{"compound": "Mg5Ag4In", "space_group": "No. 123", "method": "r2SCAN meta-GGA", "E_f [eV atom⁻¹]": -0.19}
{"compound": "Cd2PtO4", "space_group": "No. 55", "method": "r2SCAN meta-GGA", "energy above hull (E_hull) [meV/atom]": 0.0, "E_coh per atom [eV atom⁻¹]": 3.80, "D_calc [g/cm³]": 9.37, "formation energy per atom including spin-orbit coupling [eV atom⁻¹]": -1.070}